Simulation summary

[PBEsol + dilute-defect thermodynamics] Ni5Al3 (Cmmm), Ni vacancy, the 2a Ni site, with the a axis shorter than b (remark: not checked against measurements): E_f,eff (low T, stoichiometric composition) = 1.46 eV
[r2SCAN + SOC + Boltzmann transport with a constant mean free path] hexagonal Hf2S (P6_3/mmc, #194), at the r2SCAN equilibrium geometry (remark: not checked against measurements): relative resistivity change in a transverse magnetic field (orbital effect, averaged over three axes, B times mean free path of 100 T nm) = 0.43 %, relative resistivity change in a transverse magnetic field (orbital effect, averaged over three axes, B times mean free path of 1000 T nm) = 22 %, orbital contribution to the longitudinal magnetoresistance at Bλ = 100 T nm, averaged over x, y and z = 0.088 %, orbital contribution to the longitudinal magnetoresistance at Bλ = 1000 T nm, averaged over x, y and z = 3.8 %
[r2SCAN] In2O3 (amorphous), In atom (bonded to 6 O; 3.84 Å from the defect) at interstitial H (charge -1; as H on metal; nearest metals In at 1.9 Å, In at 1.9 Å, In at 2.6 Å, In at 2.6 Å and In at 3.8 Å) (remark: not checked against measurements; a learned potential made the glass; usually not the lowest form at this charge; without the cell's charged background, about 0.2 eV higher per unit of positive charge; with the core hole its sign may differ): In 1s BE shift (initial state only) vs. mean In BE of the defect-free film = -0.15 eV, initial-state In 1s core-level binding energy shift relative to the same atom in the defect-free structure = -0.03 eV
[HSE06] AuCu3-type ScIn3, at the r2SCAN equilibrium geometry: specific Sharvin conductance, (001) plane = 0.689 ×10¹⁵ S/m², specific Sharvin conductance, (110) plane = 0.683 ×10¹⁵ S/m², specific Sharvin conductance, (111) plane = 0.671 ×10¹⁵ S/m²
[HSE06 on r2SCAN geometries] amorphous In-Ga-Zn oxide (In:Ga:Zn = 1:4:1), O atom (bonded to 3 Ga; 2.85 Å from the defect) at an O vacancy (charge +2; the missing O was bonded to 3 Ga; nearest metals Ga at 2.0 Å, Ga at 2.1 Å, Ga at 2.2 Å, Ga at 2.9 Å and Ga at 3.5 Å) (remark: such values missed their lab check; a learned potential made the glass; includes a lasting rearrangement of the glass): ¹⁷O quadrupole coupling C_Q (eQV_zz/h) = 5.57 MHz
[rev-vdW-DF2] the reaction AlH(CH3)Cl* → AlH(CH3)* + Cl* on Al-terminated θ-CuAl2(001) (remark: this method puts whole depositions too far uphill): reaction energy relative to isolated adsorbed species, without coadsorbate interactions = 0.14 eV
[scalar-relativistic r2SCAN] isolated Sr⁰–Nb⁰ atom pair, most stable electronic state found: HOMO eigenvalue at an interatomic distance of 0.7 Å = -4.96 eV, HOMO eigenvalue at an interatomic distance of 0.8 Å = -4.90 eV, HOMO eigenvalue at an interatomic distance of 0.9 Å = -4.94 eV, HOMO eigenvalue at an interatomic distance of 1 Å = -4.80 eV, HOMO eigenvalue at an interatomic distance of 1.1 Å = -4.55 eV, HOMO eigenvalue at an interatomic distance of 1.2 Å = -4.54 eV
[harmonic transition-state theory on RPBE//rev-vdW-DF2] BI* → B* + I* on Mo(110) (remark: no saddle was found on the path): base-10 logarithm of the per-site reverse rate constant in s⁻¹ at 300 °C and unit coverages = 5.9